Relaxed structures from a DFT study of these cases:
- tetrakis(dimethylamido)hafnium adsorbed on a full inhibitor layer of aniline (bound by aniline → C6H6N* + H*; 1.7 per nm²) on bare amorphous HfO2
- the reaction [C6H5N]H* + Hf(NMe2)4 → [C6H5N]Hf(NMe2)3* + HNMe2 (Hf(NMe2)4 = tetrakis(dimethylamido)hafnium) at a full inhibitor layer of aniline (bound by aniline → C6H6N* + H*; 1.7 per nm²) on bare amorphous HfO2
- tetrakis(dimethylamido)hafnium adsorbed on a full inhibitor layer of aniline (bound by aniline → C6H6N* + H*; 1.7 per nm²), less one molecule per cell, on bare amorphous HfO2
- the reaction Hf(NMe2)4 → Hf(NMe2)3* + NMe2* (Hf(NMe2)4 = tetrakis(dimethylamido)hafnium) at a full inhibitor layer of aniline (bound by aniline → C6H6N* + H*; 1.7 per nm²), less one molecule per cell, on bare amorphous HfO2
- the reaction [C6H5N]H* + Hf(NMe2)4 → [C6H5N]Hf(NMe2)3* + HNMe2 (Hf(NMe2)4 = tetrakis(dimethylamido)hafnium) at a full inhibitor layer of aniline (bound by aniline → C6H6N* + H*; 1.7 per nm²), less one molecule per cell, on bare amorphous HfO2

They can include metastable forms and reference structures, such as a clean host or a free molecule. Learned potentials proposed many of the starting structures, and made any amorphous part.

A slab (C20H44Hf29N6O59), relaxed in r2SCAN+rVV10 with the first 49 atoms held:
158
Lattice="11.0452 0 0 -0.3012 10.8186 0 0 0 32.5" pbc="T T F"
H 3.936 6.808 6
O 4.147 7.473 6.655
H 0.503 1.544 7.021
H 2.618 3.776 7.005
O 1.034 0.885 7.479
O 1.971 3.436 7.627
H 6.892 8.544 7.691
O 1.544 9.102 7.869
O 9.528 8.735 8.066
Hf 3.057 7.979 8.209
H 4.377 10.627 8.22
O 2.018 6.307 8.3
O 4.565 9.685 8.312
O 6.901 8.257 8.61
Hf -0.088 9.996 8.559
O 10.165 4.413 8.75
Hf 2.333 1.742 8.914
O 4.261 1.958 8.916
Hf 1.026 4.792 8.981
H 6.879 6.044 8.958
O 9.872 0.572 9.287
O 6.962 5.309 9.578
O 7.571 2.533 9.751
Hf 8.725 8.243 9.782
O 1.72 0.124 9.932
Hf 5.617 9.168 10.042
O 1.548 3.061 10.13
Hf 8.717 4.309 10.109
O 3.958 7.954 10.117
Hf 5.618 2.347 10.356
O 9.403 6.454 10.389
O 10.53 9.066 10.431
O 5.564 0.263 10.567
Hf 8.797 1.012 10.78
O 7.66 9.826 10.836
O 0.983 5.385 10.872
O 5.046 4.194 10.951
O 6.887 7.56 10.973
O 9.74 2.813 11.216
Hf 6.206 5.764 11.69
O 1.466 8.172 11.661
Hf 0.733 10.249 11.7
Hf -0.152 6.857 11.828
Hf 0.517 3.438 11.92
O 7.726 4.499 11.956
O 4.279 2.079 12.061
O 6.846 1.814 12.203
Hf 3.387 7.977 12.179
O 5.192 9.052 12.168
O 9.959 0.183 12.276
O 4.163 6.125 12.335
O 1.004 1.497 12.361
O 10.299 5.042 12.589
O 2.828 10.195 12.566
Hf 5.137 0.294 12.677
Hf 7.39 8.714 12.725
Hf 3.984 3.945 12.763
O 9.407 8.089 12.807
O 2.036 4.115 13.172
O 6.761 6.89 13.407
O 6.699 10.453 13.524
Hf 7.457 3.104 13.625
O 5.752 4.413 13.662
O 0.478 9.928 13.704
O 0.446 6.867 13.917
Hf 10.782 1.056 14.004
O -0.063 3.134 14.206
O 8.788 1.683 14.345
O 3.079 8.117 14.255
O 4.496 0.214 14.602
Hf 10.354 5.164 14.569
O 3.8 2.903 14.687
O 8.351 4.731 14.695
Hf 2.307 10.067 14.734
Hf 10.279 8.556 14.771
O 7.941 8.681 14.905
O 1.565 1.221 15.086
Hf 1.893 3.264 15.118
O 6.335 2.45 15.211
Hf 7.563 6.569 15.191
Hf 7.721 10.785 15.18
O 3.47 5.289 15.431
O 9.721 10.464 15.412
Hf 2.067 6.779 15.475
O 9.562 6.799 15.65
Hf 5.156 4.221 15.734
O 0.888 5.029 15.773
O 1.012 8.648 15.79
O 6.191 5.839 16.316
Hf 5.075 1.069 16.409
O 6.759 0.115 16.621
H 8.684 3.188 16.692
O 3.113 10.516 16.671
H 1.096 0.878 17.28
O 4.85 2.941 17.319
N 2.105 3.343 17.449
N 2.501 7.025 17.51
H 2.697 10.194 17.478
H 2.08 4.356 17.595
H 8.226 1.844 17.744
C 8.565 2.89 17.745
H 3.079 3.072 17.659
H -0.131 6.807 17.712
H 3.487 7.001 17.748
H 8.468 5.549 17.766
C 0.787 1.401 18.176
H 9.547 2.907 18.226
C 1.195 2.715 18.381
N 7.618 3.736 18.446
H 5.096 9.449 18.367
H 4.922 5.428 18.523
C 0.335 7.323 18.546
C 1.733 7.501 18.554
N 5.156 0.721 18.714
C 8.155 5.047 18.698
H 6.545 10.278 18.94
C 5.462 10.239 19.038
H 10.438 10.559 18.968
C -0.009 0.772 19.125
H 3.174 0.029 19.212
H 3.382 1.779 19.233
Hf 6.01 2.765 19.228
H 7.413 5.687 19.183
H 9.053 5.006 19.334
C 3.884 0.833 19.444
H 3.381 5.441 19.415
C 0.778 3.413 19.51
C 4.473 5.357 19.52
H 9.526 7.602 19.567
C 10.599 7.765 19.601
H 1.082 4.446 19.653
C 2.296 8.14 19.674
H 3.371 8.279 19.712
H 4.804 6.248 20.08
H 5.218 9.932 20.058
N 4.865 4.14 20.188
C 10.634 1.454 20.267
H 4.034 0.787 20.532
C -0.024 2.777 20.451
C 0.126 8.393 20.705
C 1.504 8.574 20.729
H 10.007 0.963 21.001
N 6.79 2.035 21.007
H 7.965 3.797 21.026
H 10.698 3.324 21.329
H 5.754 0.277 21.535
H 3.195 4.063 21.482
C 4.296 4.068 21.515
H 10.556 8.731 21.53
H 1.973 9.059 21.578
C 7.647 2.992 21.69
C 6.503 0.96 21.924
H 4.626 3.161 22.021
H 8.555 2.507 22.081
H 4.594 4.932 22.127
H 7.402 0.367 22.16
H 7.132 3.446 22.552
H 6.126 1.346 22.887

A slab (C12H20Hf28N2O59), relaxed in r2SCAN+rVV10 with the first 49 atoms held:
121
Lattice="11.0452 0 0 -0.3012 10.8186 0 0 0 27.5" pbc="T T F"
H 3.936 6.808 6
O 4.147 7.473 6.655
H 0.503 1.544 7.021
H 2.618 3.776 7.005
O 1.034 0.885 7.479
O 1.971 3.436 7.627
H 6.892 8.544 7.691
O 1.544 9.102 7.869
O 9.528 8.735 8.066
Hf 3.057 7.979 8.209
H 4.377 10.627 8.22
O 2.018 6.307 8.3
O 4.565 9.685 8.312
O 6.901 8.257 8.61
Hf -0.088 9.996 8.559
O 10.165 4.413 8.75
Hf 2.333 1.742 8.914
O 4.261 1.958 8.916
Hf 1.026 4.792 8.981
H 6.879 6.044 8.958
O 9.872 0.572 9.287
O 6.962 5.309 9.578
O 7.571 2.533 9.751
Hf 8.725 8.243 9.782
O 1.72 0.124 9.932
Hf 5.617 9.168 10.042
O 1.548 3.061 10.13
Hf 8.717 4.309 10.109
O 3.958 7.954 10.117
Hf 5.618 2.347 10.356
O 9.403 6.454 10.389
O 10.53 9.066 10.431
O 5.564 0.263 10.567
Hf 8.797 1.012 10.78
O 7.66 9.826 10.836
O 0.983 5.385 10.872
O 5.046 4.194 10.951
O 6.887 7.56 10.973
O 9.74 2.813 11.215
Hf 6.206 5.764 11.69
O 1.466 8.172 11.661
Hf 0.733 10.249 11.7
Hf -0.152 6.857 11.828
Hf 0.517 3.438 11.92
O 7.726 4.499 11.956
O 4.279 2.079 12.061
O 6.846 1.814 12.203
Hf 3.387 7.977 12.179
O 5.192 9.052 12.168
O 9.942 0.182 12.28
O 4.168 6.129 12.333
O 0.983 1.492 12.362
O 2.809 10.196 12.549
Hf 5.137 0.292 12.649
O 10.309 5.044 12.605
Hf 7.379 8.719 12.749
Hf 3.993 3.95 12.763
O 9.394 8.088 12.825
O 2.038 4.102 13.16
O 6.761 6.888 13.418
Hf 7.481 3.118 13.606
O 6.678 10.451 13.581
O 5.765 4.41 13.656
O 0.465 9.912 13.712
O 0.439 6.876 13.923
Hf 10.75 1.043 14.01
O -0.061 3.129 14.214
O 3.071 8.134 14.241
O 8.763 1.663 14.381
O 4.453 0.205 14.545
O 3.806 2.863 14.636
Hf 10.384 5.162 14.592
O 8.381 4.721 14.692
Hf 10.262 8.537 14.773
Hf 2.275 10.09 14.757
O 7.917 8.666 14.944
O 1.549 1.202 15.062
Hf 1.904 3.247 15.094
O 6.335 2.457 15.165
Hf 7.57 6.539 15.205
Hf 7.675 10.786 15.261
O 3.481 5.282 15.358
O 9.69 10.434 15.404
Hf 2.109 6.807 15.482
O 9.565 6.786 15.682
Hf 5.124 4.219 15.757
O 0.96 5.03 15.763
O 1.021 8.635 15.82
Hf 5.036 1.196 16.213
O 6.259 5.768 16.385
O 6.646 0.165 16.684
O 3.075 10.729 16.708
O 4.668 2.906 17.184
N 1.745 2.956 17.445
H 3.833 6.716 17.41
N 2.914 7.152 17.388
H 2.738 10.342 17.528
H 0.431 0.645 17.564
H 2.309 2.154 17.717
C 10.851 1.505 17.775
C 0.358 2.782 17.783
H 2.147 3.778 17.888
C 9.491 1.348 18.02
C 10.599 3.893 18.043
H 9.068 0.349 18.055
H -0.005 4.881 18.065
C 8.674 2.45 18.241
C 9.237 3.723 18.257
H 0.718 8.38 18.272
H 7.612 2.317 18.406
H 8.613 4.589 18.444
C 2.848 8.112 18.38
H 4.964 8.102 18.77
C 1.629 8.711 18.752
C 4.013 8.55 19.04
C 1.595 9.728 19.699
C 3.969 9.563 19.985
H 0.641 10.173 19.961
C 2.761 10.174 20.317
H 4.888 9.884 20.462
H 3.028 0.148 21.054

A slab (C20H44Hf29N6O59), relaxed in r2SCAN+rVV10 with the first 49 atoms held:
158
Lattice="11.0452 0 0 -0.3012 10.8186 0 0 0 32.5" pbc="T T F"
H 3.936 6.808 6
O 4.147 7.473 6.655
H 0.503 1.544 7.021
H 2.618 3.776 7.005
O 1.034 0.885 7.479
O 1.971 3.436 7.627
H 6.892 8.544 7.691
O 1.544 9.102 7.869
O 9.528 8.735 8.066
Hf 3.057 7.979 8.209
H 4.377 10.627 8.22
O 2.018 6.307 8.3
O 4.565 9.685 8.312
O 6.901 8.257 8.61
Hf -0.088 9.996 8.559
O 10.165 4.413 8.75
Hf 2.333 1.742 8.914
O 4.261 1.958 8.916
Hf 1.026 4.792 8.981
H 6.879 6.044 8.958
O 9.872 0.572 9.287
O 6.962 5.309 9.578
O 7.571 2.533 9.751
Hf 8.725 8.243 9.782
O 1.72 0.124 9.932
Hf 5.617 9.168 10.042
O 1.548 3.061 10.13
Hf 8.717 4.309 10.109
O 3.958 7.954 10.117
Hf 5.618 2.347 10.356
O 9.403 6.454 10.389
O 10.53 9.066 10.431
O 5.564 0.263 10.567
Hf 8.797 1.012 10.78
O 7.66 9.826 10.836
O 0.983 5.385 10.872
O 5.046 4.194 10.951
O 6.887 7.56 10.973
O 9.74 2.813 11.216
Hf 6.206 5.764 11.69
O 1.466 8.172 11.661
Hf 0.733 10.249 11.7
Hf -0.152 6.857 11.828
Hf 0.517 3.438 11.92
O 7.726 4.499 11.956
O 4.279 2.079 12.061
O 6.846 1.814 12.203
Hf 3.387 7.977 12.179
O 5.192 9.052 12.168
O 9.959 0.183 12.275
O 4.162 6.125 12.335
O 1.004 1.496 12.361
O 10.299 5.042 12.588
O 2.829 10.195 12.567
Hf 5.136 0.294 12.677
Hf 7.39 8.715 12.725
Hf 3.984 3.945 12.763
O 9.407 8.089 12.807
O 2.036 4.115 13.172
O 6.76 6.891 13.406
O 6.699 10.454 13.524
Hf 7.457 3.104 13.624
O 5.752 4.413 13.661
O 0.479 9.928 13.704
O 0.445 6.867 13.917
Hf 10.782 1.056 14.004
O -0.063 3.134 14.206
O 8.788 1.683 14.344
O 3.079 8.116 14.254
O 4.497 0.213 14.603
Hf 10.353 5.165 14.569
O 3.801 2.901 14.686
O 8.351 4.733 14.692
Hf 2.308 10.065 14.735
Hf 10.279 8.555 14.771
O 7.94 8.681 14.905
O 1.566 1.221 15.086
Hf 1.894 3.264 15.118
O 6.336 2.452 15.211
Hf 7.563 6.57 15.191
Hf 7.721 10.786 15.18
O 3.469 5.285 15.428
O 9.721 10.464 15.412
Hf 2.069 6.776 15.475
Hf 5.158 4.218 15.733
O 9.561 6.799 15.65
O 0.887 5.03 15.773
O 1.012 8.647 15.79
O 6.189 5.839 16.313
Hf 5.075 1.067 16.411
O 6.761 0.117 16.622
H 8.694 3.227 16.684
O 3.113 10.513 16.672
H 1.086 0.882 17.271
O 4.851 2.939 17.319
N 2.107 3.343 17.448
N 2.504 7.02 17.509
H 2.697 10.189 17.478
H 2.083 4.355 17.597
H 8.245 1.863 17.714
C 8.574 2.912 17.732
H 3.081 3.071 17.66
H -0.127 6.8 17.716
H 3.491 6.999 17.745
H 8.437 5.577 17.788
C 0.78 1.404 18.169
H 9.554 2.931 18.217
C 1.195 2.715 18.379
N 7.617 3.739 18.443
H 5.102 9.45 18.358
H 4.937 5.432 18.525
C 0.339 7.319 18.547
C 1.737 7.5 18.552
N 5.154 0.72 18.714
C 8.143 5.051 18.713
C 5.46 10.236 19.037
H 6.544 10.279 18.951
H 10.419 10.566 18.953
C -0.022 0.776 19.115
H 3.17 0.031 19.212
H 3.383 1.78 19.238
Hf 6.012 2.762 19.227
H 7.402 5.671 19.223
H 9.051 5.007 19.336
C 3.882 0.832 19.446
H 3.399 5.463 19.422
C 0.782 3.41 19.512
C 4.49 5.364 19.523
H 9.531 7.603 19.569
C 10.604 7.765 19.602
H 1.094 4.44 19.659
C 2.301 8.141 19.67
H 3.377 8.28 19.706
H 4.836 6.248 20.085
H 5.206 9.923 20.053
N 4.868 4.139 20.185
C 10.625 1.456 20.259
C -0.024 2.776 20.45
H 4.033 0.784 20.533
C 0.133 8.398 20.703
C 1.511 8.579 20.724
H 9.994 0.966 20.991
N 6.795 2.031 21.004
H 7.97 3.793 21.022
H 10.702 3.32 21.33
H 5.775 0.262 21.526
H 3.195 4.077 21.477
C 4.296 4.064 21.511
H 10.564 8.739 21.527
H 1.98 9.067 21.571
C 7.646 2.993 21.688
C 6.505 0.961 21.925
H 4.61 3.146 22.009
H 8.551 2.51 22.089
H 4.608 4.917 22.132
H 7.408 0.385 22.185
H 7.125 3.454 22.543
H 6.102 1.349 22.876

A slab (C12H20Hf28N2O59), relaxed in r2SCAN+rVV10 with the first 49 atoms held:
121
Lattice="11.0452 0 0 -0.3012 10.8186 0 0 0 27.5" pbc="T T F"
H 3.936 6.808 6
O 4.147 7.473 6.655
H 0.503 1.544 7.021
H 2.618 3.776 7.005
O 1.034 0.885 7.479
O 1.971 3.436 7.627
H 6.892 8.544 7.691
O 1.544 9.102 7.869
O 9.528 8.735 8.066
Hf 3.057 7.979 8.209
H 4.377 10.627 8.22
O 2.018 6.307 8.3
O 4.565 9.685 8.312
O 6.901 8.257 8.61
Hf -0.088 9.996 8.559
O 10.165 4.413 8.75
Hf 2.333 1.742 8.914
O 4.261 1.958 8.916
Hf 1.026 4.792 8.981
H 6.879 6.044 8.958
O 9.872 0.572 9.287
O 6.962 5.309 9.578
O 7.571 2.533 9.751
Hf 8.725 8.243 9.782
O 1.72 0.124 9.932
Hf 5.617 9.168 10.042
O 1.548 3.061 10.13
Hf 8.717 4.309 10.109
O 3.958 7.954 10.117
Hf 5.618 2.347 10.356
O 9.403 6.454 10.389
O 10.53 9.066 10.431
O 5.564 0.263 10.567
Hf 8.797 1.012 10.78
O 7.66 9.826 10.836
O 0.983 5.385 10.872
O 5.046 4.194 10.951
O 6.887 7.56 10.973
O 9.74 2.813 11.215
Hf 6.206 5.764 11.69
O 1.466 8.172 11.661
Hf 0.733 10.249 11.7
Hf -0.152 6.857 11.828
Hf 0.517 3.438 11.92
O 7.726 4.499 11.956
O 4.279 2.079 12.061
O 6.846 1.814 12.203
Hf 3.387 7.977 12.179
O 5.192 9.052 12.168
O 9.935 0.177 12.279
O 4.165 6.128 12.33
O 0.985 1.487 12.36
O 2.813 10.189 12.547
O 10.3 5.048 12.586
Hf 5.138 0.292 12.65
Hf 7.383 8.716 12.749
Hf 3.989 3.955 12.762
O 9.401 8.079 12.834
O 2.033 4.108 13.164
O 6.762 6.888 13.418
Hf 7.465 3.113 13.613
O 6.676 10.444 13.584
O 5.758 4.414 13.661
O 0.46 9.912 13.705
O 0.461 6.865 13.932
Hf 10.735 1.034 14.001
O -0.083 3.117 14.174
O 3.065 8.138 14.266
O 8.752 1.656 14.385
O 4.441 0.252 14.538
O 3.786 2.914 14.649
Hf 10.372 5.147 14.561
O 8.384 4.71 14.683
Hf 10.276 8.548 14.787
Hf 2.279 10.074 14.752
O 7.923 8.661 14.952
O 1.531 1.194 15.07
Hf 1.876 3.202 15.085
O 6.318 2.457 15.166
Hf 7.586 6.535 15.2
Hf 7.678 10.774 15.264
O 3.537 5.388 15.404
O 9.69 10.44 15.407
Hf 2.059 6.762 15.483
O 0.942 4.992 15.716
O 9.581 6.775 15.674
Hf 5.117 4.231 15.777
O 1.021 8.67 15.815
Hf 5.047 1.182 16.234
O 6.323 5.726 16.394
O 6.667 0.168 16.694
O 3.101 10.683 16.694
O 4.684 2.892 17.199
N 1.867 3.178 17.439
H 4.677 7.08 17.351
H 2.865 10.232 17.518
N 2.071 6.79 17.617
H 1.975 4.162 17.695
C 0.593 2.652 17.837
H 2.672 2.67 17.807
H 10.641 4.555 17.762
C 10.522 3.489 17.911
H 1.314 0.635 17.971
H 1.111 6.854 17.95
C 4.224 7.804 18.019
C 0.452 1.285 18.061
C 9.27 2.949 18.185
H 8.405 3.602 18.231
C 2.838 7.74 18.265
C 10.247 0.762 18.358
C 9.127 1.585 18.413
H 6.077 8.78 18.427
H 9.85 10.515 18.533
H 8.151 1.168 18.627
C 5.015 8.754 18.643
C 2.293 8.684 19.162
H 1.227 8.663 19.366
C 4.47 9.674 19.536
C 3.101 9.623 19.792
H 5.097 10.407 20.029
H 2.653 10.326 20.487

A slab (C20H44Hf29N6O59), relaxed in r2SCAN+rVV10 with the first 49 atoms held:
158
Lattice="11.0452 0 0 -0.3012 10.8186 0 0 0 32.5" pbc="T T F"
H 3.936 6.808 6
O 4.147 7.473 6.655
H 0.503 1.544 7.021
H 2.618 3.776 7.005
O 1.034 0.885 7.479
O 1.971 3.436 7.627
H 6.892 8.544 7.691
O 1.544 9.102 7.869
O 9.528 8.735 8.066
Hf 3.057 7.979 8.209
H 4.377 10.627 8.22
O 2.018 6.307 8.3
O 4.565 9.685 8.312
O 6.901 8.257 8.61
Hf -0.088 9.996 8.559
O 10.165 4.413 8.75
Hf 2.333 1.742 8.914
O 4.261 1.958 8.916
Hf 1.026 4.792 8.981
H 6.879 6.044 8.958
O 9.872 0.572 9.287
O 6.962 5.309 9.578
O 7.571 2.533 9.751
Hf 8.725 8.243 9.782
O 1.72 0.124 9.932
Hf 5.617 9.168 10.042
O 1.548 3.061 10.13
Hf 8.717 4.309 10.109
O 3.958 7.954 10.117
Hf 5.618 2.347 10.356
O 9.403 6.454 10.389
O 10.53 9.066 10.431
O 5.564 0.263 10.567
Hf 8.797 1.012 10.78
O 7.66 9.826 10.836
O 0.983 5.385 10.872
O 5.046 4.194 10.951
O 6.887 7.56 10.973
O 9.74 2.813 11.216
Hf 6.206 5.764 11.69
O 1.466 8.172 11.661
Hf 0.733 10.249 11.7
Hf -0.152 6.857 11.828
Hf 0.517 3.438 11.92
O 7.726 4.499 11.956
O 4.279 2.079 12.061
O 6.846 1.814 12.203
Hf 3.387 7.977 12.179
O 5.192 9.052 12.168
O 9.934 0.175 12.273
O 4.163 6.126 12.332
O 0.986 1.487 12.361
O 2.812 10.187 12.545
Hf 5.149 0.292 12.648
O 10.315 5.05 12.592
Hf 3.994 3.958 12.755
O 9.397 8.077 12.821
Hf 7.382 8.708 12.754
O 2.038 4.106 13.157
O 6.754 6.887 13.424
Hf 7.466 3.124 13.614
O 6.672 10.438 13.592
O 5.753 4.426 13.674
O 0.45 9.909 13.691
O 0.459 6.88 13.945
Hf 10.722 1.028 13.99
O -0.084 3.113 14.172
O 3.062 8.143 14.282
O 8.746 1.65 14.377
O 4.436 0.254 14.536
O 8.432 4.708 14.635
Hf 10.425 5.163 14.567
O 3.777 2.981 14.665
Hf 2.275 10.062 14.726
Hf 10.275 8.54 14.776
O 7.944 8.657 14.941
O 1.514 1.172 15.058
Hf 1.855 3.166 15.062
O 6.316 2.456 15.156
Hf 7.613 6.501 15.194
Hf 7.687 10.768 15.263
O 9.696 10.441 15.406
O 3.631 5.53 15.612
Hf 2.094 6.81 15.636
O 1.028 4.981 15.713
O 9.589 6.76 15.672
Hf 5.121 4.251 15.827
O 1.016 8.707 15.798
Hf 5.068 1.198 16.207
O 6.476 5.584 16.428
O 6.691 0.204 16.702
O 3.071 10.733 16.703
H 4.785 7.287 16.813
H 4.781 9.063 16.821
H 6.276 8.184 17.135
O 4.673 2.867 17.196
C 5.183 8.169 17.31
N 1.782 2.909 17.398
H 2.634 10.375 17.485
H 0.366 0.641 17.556
H 2.326 2.086 17.648
C 0.392 2.785 17.736
N 2.156 7.082 17.728
C 10.832 1.535 17.75
H 2.228 3.722 17.817
H 10.519 6.829 17.818
H 0.131 4.896 17.937
H 8.998 0.468 18.042
C 9.464 1.446 17.991
C 10.679 3.934 17.964
C 8.695 2.586 18.185
C 9.311 3.836 18.176
H 7.627 2.5 18.34
H 8.722 4.733 18.328
C -0.145 7.667 18.388
C 1.251 7.922 18.356
N 4.912 8.14 18.73
H 6.533 4.383 18.972
H 6.454 6.147 19.137
H 8.957 8.247 19.054
C 10.018 8.484 19.07
C 1.677 9.066 19.077
H 6.708 9.162 19.148
H 2.74 9.315 19.068
H 5.289 10.192 19.142
Hf 3.495 6.846 19.442
C 5.64 9.181 19.417
H 4.737 3.041 19.493
N 4.64 5.14 19.499
C 6.093 5.206 19.55
H 0.677 5.834 19.723
C 10.47 9.597 19.782
C 0.782 9.879 19.776
H 3.156 3.697 19.883
C 4.223 3.854 20.017
H 1.223 3.631 20.255
H 9.775 10.232 20.316
H 1.156 10.744 20.314
N 1.286 5.73 20.532
H 5.55 9.062 20.495
H 6.459 5.11 20.587
C 1.095 4.365 21.047
H 4.442 3.75 21.095
H 0.849 7.697 21.177
H 3.177 9.647 21.194
N 3.667 7.606 21.363
H 0.088 4.235 21.462
C 0.783 6.678 21.544
H 1.825 4.168 21.833
H 10.785 6.457 21.803
H 4.346 5.709 21.994
C 3.397 8.896 21.951
H 1.394 6.592 22.441
C 4.168 6.711 22.389
H 4.263 9.259 22.527
H 2.545 8.867 22.653
H 5.117 7.073 22.816
H 3.463 6.616 23.234

A slab (C18H37Hf29N5O59), relaxed in r2SCAN+rVV10 with the first 49 atoms held:
148
Lattice="11.0452 0 0 -0.3012 10.8186 0 0 0 32.5" pbc="T T F"
H 3.936 6.808 6
O 4.147 7.473 6.655
H 0.503 1.544 7.021
H 2.618 3.776 7.005
O 1.034 0.885 7.479
O 1.971 3.436 7.627
H 6.892 8.544 7.691
O 1.544 9.102 7.869
O 9.528 8.735 8.066
Hf 3.057 7.979 8.209
H 4.377 10.627 8.22
O 2.018 6.307 8.3
O 4.565 9.685 8.312
O 6.901 8.257 8.61
Hf -0.088 9.996 8.559
O 10.165 4.413 8.75
Hf 2.333 1.742 8.914
O 4.261 1.958 8.916
Hf 1.026 4.792 8.981
H 6.879 6.044 8.958
O 9.872 0.572 9.287
O 6.962 5.309 9.578
O 7.571 2.533 9.751
Hf 8.725 8.243 9.782
O 1.72 0.124 9.932
Hf 5.617 9.168 10.042
O 1.548 3.061 10.13
Hf 8.717 4.309 10.109
O 3.958 7.954 10.117
Hf 5.618 2.347 10.356
O 9.403 6.454 10.389
O 10.53 9.066 10.431
O 5.564 0.263 10.567
Hf 8.797 1.012 10.78
O 7.66 9.826 10.836
O 0.983 5.385 10.872
O 5.046 4.194 10.951
O 6.887 7.56 10.973
O 9.74 2.813 11.216
Hf 6.206 5.764 11.69
O 1.466 8.172 11.661
Hf 0.733 10.249 11.7
Hf -0.152 6.857 11.828
Hf 0.517 3.438 11.92
O 7.726 4.499 11.956
O 4.279 2.079 12.061
O 6.846 1.814 12.203
Hf 3.387 7.977 12.179
O 5.192 9.052 12.168
O 9.937 0.182 12.276
O 4.168 6.128 12.332
O 0.988 1.491 12.362
O 2.809 10.183 12.543
Hf 5.151 0.294 12.644
O 10.308 5.049 12.596
Hf 3.99 3.955 12.756
O 9.397 8.084 12.823
Hf 7.382 8.71 12.75
O 2.036 4.116 13.16
O 6.761 6.885 13.421
Hf 7.471 3.123 13.611
O 6.678 10.444 13.58
O 5.754 4.422 13.672
O 0.451 9.917 13.696
O 0.451 6.876 13.943
Hf 10.736 1.037 13.998
O -0.076 3.12 14.184
O 3.069 8.13 14.276
O 8.755 1.658 14.373
O 4.441 0.237 14.525
O 3.785 2.946 14.642
Hf 10.397 5.163 14.576
O 8.4 4.712 14.674
Hf 2.278 10.062 14.726
Hf 10.271 8.544 14.777
O 7.928 8.662 14.944
O 1.531 1.187 15.066
Hf 1.871 3.199 15.08
O 6.324 2.448 15.153
Hf 7.587 6.522 15.206
Hf 7.686 10.775 15.254
O 9.694 10.445 15.414
O 3.555 5.429 15.54
Hf 2.083 6.793 15.589
O 0.978 4.993 15.736
O 9.574 6.776 15.675
Hf 5.115 4.236 15.8
O 1.019 8.692 15.786
Hf 5.064 1.18 16.195
O 6.354 5.696 16.42
O 6.684 0.175 16.693
O 3.112 10.667 16.691
O 4.666 2.851 17.167
H 0.267 0.803 17.429
N 1.849 2.941 17.408
H 4.959 8.357 17.404
H 2.655 10.352 17.483
H 2.325 2.067 17.617
C 10.809 1.717 17.725
N 2.254 7.088 17.675
C 0.473 2.909 17.817
H 2.392 3.685 17.849
H 10.609 7.092 17.832
H 6.634 8.054 17.898
H 8.896 0.776 17.965
C 9.446 1.711 17.998
C 10.875 4.084 18.204
C 8.784 2.885 18.335
H 0.399 5.004 18.276
C 5.648 8.409 18.251
C 9.508 4.069 18.449
C 0.033 7.896 18.388
C 1.444 8.003 18.351
H 7.716 2.877 18.514
H 5.776 9.466 18.52
H 9.004 4.988 18.731
H 6.093 5.038 19.014
H 9.217 8.717 19.042
C 10.299 8.817 19.064
C 2.011 9.067 19.094
H 3.094 9.2 19.094
H 5.665 3.336 19.248
Hf 3.411 6.628 19.382
N 5.179 7.623 19.37
N 4.08 4.689 19.533
C 5.493 4.353 19.616
H 3.424 2.688 19.694
C -0.162 9.861 19.787
C 1.218 9.968 19.81
C 3.303 3.661 20.197
H 2.238 3.911 20.218
H 7.091 7.267 20.186
H 10.267 10.575 20.318
H 1.694 10.764 20.374
C 6.115 7.692 20.47
H 5.856 4.396 20.658
H 6.292 8.731 20.786
H 0.643 7.46 20.895
H 3.626 3.516 21.239
N 2.566 6.681 21.245
H 5.753 7.137 21.337
C 1.287 7.162 21.72
H 4.275 5.71 22.015
H 0.764 6.378 22.289
C 3.347 6.174 22.359
H 1.397 8.028 22.391
H 2.79 5.412 22.923
H 3.613 6.972 23.068
